Task: estimate the r²SCAN+SOC result for Ti$_{2}$Hg (#139).
Answer: formation energy from the elements -0.2 eV atom⁻¹

Task: estimate the DFT-PBEsol result for ScZr$_{2}$PdCu$_{2}$Al$_{3}$ (#38).
Answer: formation energy from the elements -0.6 eV atom⁻¹

Q: What does MACE-MPA-0 (machine-learned potential) give for ZrScV$_{10}$ (#12)?
A: The formation energy from the elements is 0.2 eV atom⁻¹.

Q: What does DFT (r2SCAN) give for SrAg$_{2}$SnSi (#107)?
A: The formation energy from the elements is -0.3 eV atom⁻¹.

Task: estimate the DFT-PBEsol result for TaRu$_{2}$Si (#123).
Answer: formation energy from the elements -0.6 eV atom⁻¹

Task: estimate the optB88-vdW result for Lu$_{2}$Pt$_{2}$Al (#71) (remark: doubtful: it includes the strain energy of another functional's geometry).
Answer: formation energy from the elements -1.2 eV atom⁻¹

Task: estimate the AM05 result for Ba$_{3}$Y$_{4}$O$_{9}$ (#146) (remark: doubtful: it includes the strain energy of another functional's geometry).
Answer: formation energy from the elements -3.1 eV atom⁻¹

Q: What does hybrid DFT (HSE06) give for ScPdGa$_{5}$ (#123)?
A: The formation energy from the elements is -0.6 eV atom⁻¹.

Q: What does DFT (r2SCAN) give for NaAgLiRhH$_{6}$ (#156)?
A: The formation energy from the elements is -0.2 eV atom⁻¹.

Q: What does PET-OMat-S (machine-learned potential) give for Fe$_{3}$Ga$_{2}$Al (#123)?
A: The formation energy from the elements is -0.1 eV atom⁻¹.

Q: What does TPSS give for CGe2Pb5 (I-42m) (remark: doubtful: it includes the strain energy of another functional's geometry)?
A: The formation energy from the elements is 0.7 eV atom⁻¹.

Task: estimate the DFT (r2SCAN) result for Ti$_{6}$PdAu (#200).
Answer: formation energy from the elements -0.4 eV atom⁻¹

Q: What does MS-PBEl give for Li$_{2}$CaOSe (#123)?
A: The formation energy from the elements is -1.9 eV atom⁻¹.

Task: estimate the PET-OMat-S (machine-learned potential) result for Sr$_{2}$MgBi$_{2}$ (#36).
Answer: formation energy from the elements -0.8 eV atom⁻¹

Task: estimate the DFT (LDA) result for LiNbTe$_{2}$ (#194).
Answer: formation energy from the elements -0.7 eV atom⁻¹

Q: What does RPA@r²SCAN give for MgPd$_{2}$Cu (#225)?
A: The formation energy from the elements is -0.5 eV atom⁻¹.

Task: estimate the DFT-PBEsol result for CuPdP (#129).
Answer: formation energy from the elements -0.2 eV atom⁻¹

Task: estimate the DFT (r2SCAN) result for Sc$_{2}$IrCo (#225).
Answer: formation energy from the elements -0.8 eV atom⁻¹

Task: estimate the r²SCAN+rVV10 result for Ca$_{6}$Ni$_{3}$Pd$_{2}$Rh (#71).
Answer: formation energy from the elements -0.2 eV atom⁻¹

Task: estimate the LAK result for TaMoSiC$_{3}$ (#156) (remark: doubtful: it includes the strain energy of another functional's geometry).
Answer: formation energy from the elements 0.2 eV atom⁻¹

Q: What does DFT-PBEsol give for Sr$_{4}$CoCuAg$_{2}$N$_{2}$ (#139)?
A: The formation energy from the elements is -0.4 eV atom⁻¹.

Task: estimate the hybrid DFT (HSE06) result for Zr$_{2}$TaNb$_{5}$O$_{12}$ (#1).
Answer: formation energy from the elements -2.8 eV atom⁻¹

Task: estimate the r²SCAN+SOC result for GaSc$_{3}$SeTe$_{5}$ (#6) (remark: doubtful: it includes the strain energy of another functional's geometry).
Answer: formation energy from the elements -1.2 eV atom⁻¹

Q: What does r²SCAN-L give for Pt$_{3}$MoSe$_{2}$Te$_{6}$ (#156) (remark: doubtful: it includes the strain energy of another functional's geometry)?
A: The formation energy from the elements is -0.1 eV atom⁻¹.

Task: estimate the hybrid DFT (HSE06) result for Sc3Pt2Sn3 (P-62m) (remark: doubtful: it includes the strain energy of another functional's geometry).
Answer: formation energy from the elements -1.0 eV atom⁻¹

Q: What does r²SCAN+D3(BJ) give for HfZrS$_{4}$ (#164)?
A: The formation energy from the elements is -1.9 eV atom⁻¹.

Task: estimate the MS-B86bl result for MnCoIrSn (#47) (remark: doubtful: it relaxed to a cell whose proportions differ from the given one's by over 8%).
Answer: formation energy from the elements -0.2 eV atom⁻¹

Task: estimate the r²SCAN+D3(BJ) result for SrLa$_{2}$O$_{2}$F$_{4}$ (#139).
Answer: formation energy from the elements -4.1 eV atom⁻¹

Q: What does DFT (LDA) give for Ru$_{5}$Ag$_{3}$ (#38) (remark: doubtful: it includes the strain energy of another functional's geometry)?
A: The formation energy from the elements is 0.6 eV atom⁻¹.

Q: What does DFT-PBEsol give for AgInSnTe3Se (P1)?
A: The formation energy from the elements is -0.2 eV atom⁻¹.

Q: What does r²SCAN+D3(BJ) give for CsRb$_{2}$NbSe$_{3}$Te (#8)?
A: The formation energy from the elements is -1.2 eV atom⁻¹.

Task: estimate the hybrid DFT (HSE06) result for Zr2TiPt3GeSi2 (Imm2).
Answer: formation energy from the elements -1.2 eV atom⁻¹